Computed values

Crystal, Space group, Functional, Remark, Result, measured
Al3Cu2Pd2, R-3m, r2SCAN, -, unscreened plasma energy of free electrons 7.75 eV; least unscreened plasma energy over polarisations 6.75 eV; lowest plasmon 2.20 eV; width of clear window above plasmon 0.00 eV; plasmonic quality −ε1/ε2 at 633 nm 1.7; sunlight absorbed by an opaque piece 29 %, -
Au6PdCr, P4/mmm, r2SCAN, "metallic, and in good metals electrons carry most of the heat", bulk over shear modulus 5.66; longitudinal sound speed 3.34 km/s; transverse sound speed 1.26 km/s; mean sound speed 1.43 km/s; Debye temperature 166 K; minimum lattice thermal conductivity 0.49 W/(m K), -
Y2LiCsO4, Cmcm, HSE06, -, theoretical band gap 5.10 eV, -
CuSc2Ge, P21/m, r2SCAN, "metallic, and in good metals electrons carry most of the heat", bulk over shear modulus 1.75; longitudinal sound speed 5.72 km/s; transverse sound speed 3.26 km/s; mean sound speed 3.62 km/s; Debye temperature 408 K; minimum lattice thermal conductivity 0.98 W/(m K), -
Ga4RuLa, Pmma, r2SCAN, -, elastic constant (C11) 143 GPa; elastic constant (C12) 76.0 GPa; elastic constant (C13) 61.1 GPa; elastic constant (C22) 159 GPa; elastic constant (C23) 65.0 GPa; elastic constant (C33) 145 GPa, -
Ni7TiSb2As2, I4/mmm, r2SCAN, -, interband ε2 (0.5 eV) 71; interband ε2 (0.75 eV) 60; interband ε2 (1 eV) 40; interband ε2 (1.25 eV) 41; interband ε2 (1.5 eV) 40; interband ε2 (2 eV) 22, -
hydrazine borane (BN2H7), -, HSE06, -, theoretical least direct gap 7.30 eV; theoretical band gap with spin-orbit coupling 7.30 eV, -
Al2ZnCa2, Immm, r2SCAN, -, states at the Fermi level 0.44 per eV per atom, -
PtRb2Te2, Immm, r2SCAN+rVV10, -, hole mass (along a) 0.57 m_e; hole mass (along b) 1.8 m_e; hole mass (along c) 18 m_e, -
Ag4AuBr5, R3m, r2SCAN+rVV10, -, volume 29.0 Å³ per atom, -
Al2Mg6Ba, P4/mmm, r2SCAN, -, volume 25.2 Å³ per atom, -
ErKS2, R-3m, r2SCAN+rVV10, 4f levels left out, gap slope with pressure -46.3 meV/GPa; theoretical gap slope with log volume 2.38 eV; theoretical least direct gap slope with log volume 2.34 eV; hydrostatic bulk modulus 51.4 GPa, -
Ag2SnF8, C2/m, r2SCAN, -, elastic constant (C44) 6.6 GPa; elastic constant (C55) 8.7 GPa; elastic constant (C66) 10.7 GPa; elastic constant (C15) -8.1 GPa; elastic constant (C25) -5.0 GPa; elastic constant (C35) -10.1 GPa, -
Sc5Sb4Te, Immm, r2SCAN+rVV10, -, states at Fermi level with spin-orbit coupling 0.26 per eV per atom, -
PtPd2Rh, P63/mmc, r2SCAN, -, plasma frequency 6.08 eV; rms Fermi velocity 4.10 ×10⁵ m/s; resistivity times mean free path 6.86 ×10⁻¹⁶ Ω m²; lowest plasma frequency 3.77 eV; highest plasma frequency 6.96 eV; resistivity times mean free path along best axis 5.27 ×10⁻¹⁶ Ω m², -
GaHoRb2I6, R-3, r2SCAN+rVV10, -, hole mass (in the ab plane) 1.2 m_e; hole mass (along c) 1.3 m_e, -
BaCuMgF7, P21/c, r2SCAN, -, mean Bader charge (Ba) 1.77 e; mean Bader charge (Cu) 1.76 e; mean Bader charge (Mg) 1.79 e; mean Bader charge (F) -0.76 e, -
CaNiSnO9P2, Pnma, r2SCAN+U, -, theoretical least direct gap 3.52 eV; theoretical band gap with spin-orbit coupling 3.51 eV, -
rutile-type chromium(IV) oxide, -, r2SCAN+U, -, unscreened plasma energy of free electrons 2.07 eV; least unscreened plasma energy over polarisations 1.80 eV; lowest plasmon 10.29 eV; sunlight absorbed by an opaque piece 68 %; daylight through a 10 nm film 81 %; width of hyperbolic range 0.00 eV, "CrO2 (rutile, P42/mnm): plasma energy 2 eV (film, approximate, decoupled (unscreened) plasma energy, optical reflectivity)"
InPt4Ho, F-43m, r2SCAN, -, shear modulus 60.3 GPa; Young's modulus 163 GPa; Poisson ratio 0.35; density 16.2 g/cm³; hydrostatic bulk modulus 182 GPa; universal anisotropy index 0.56, -
Ga4Co2Hf3, P-6, r2SCAN, -, largest spin moment within a sphere 0.85 μB, -
CsNa2LiF4, Cmcm, r2SCAN, -, distance to the next valence band 0.02 eV, -
PuSm2N4, Pbam, r2SCAN, -, electron mass (along c) 0.90 m_e; electron mass (along b) 7.8 m_e, -
Sn4Ca4Sr3, Immm, r2SCAN, -, mean electron mass 0.47 electron masses, -
RhPbCsF6, Imma, HSE06, -, theoretical least direct gap 2.93 eV; theoretical band gap with spin-orbit coupling 2.93 eV; theoretical least direct gap with spin-orbit coupling 2.93 eV, -
Mn2Ru3Ga, Cmmm, r2SCAN, -, net moment 0.00 μB per atom, -
CoYGe3, Cmmm, r2SCAN, -, elastic constant (C44) 56.5 GPa; elastic constant (C55) 55.7 GPa; elastic constant (C66) 64.4 GPa, -
PtZrLa, P4/nmm, r2SCAN, -, interband ε2 (0.5 eV) 24; interband ε2 (0.75 eV) 15; interband ε2 (1 eV) 16; interband ε2 (1.25 eV) 22; interband ε2 (1.5 eV) 23; interband ε2 (2 eV) 19, -
Cu3YCa, Cmcm, r2SCAN, -, unscreened plasma energy of free electrons 4.28 eV; least unscreened plasma energy over polarisations 3.90 eV; lowest plasmon 11.58 eV; plasmonic quality −ε1/ε2 at 633 nm 1.3; sunlight absorbed by an opaque piece 30 %; daylight through a 10 nm film 46 %, -
monoclinic thallium thiogallate, C2/c, r2SCAN+rVV10, -, theoretical band gap 1.91 eV, band gap 2.45 eV (direct)
TlPbO5As, C2/c, r2SCAN, -, hole mass (along a) 2.1 m_e; hole mass (along b) 3.5 m_e; hole mass (normal to the ab plane) 6.2 m_e, -
VKCl2F, P4/mmm, r2SCAN+U, -, distance to the next valence band of its spin 0.00 eV, -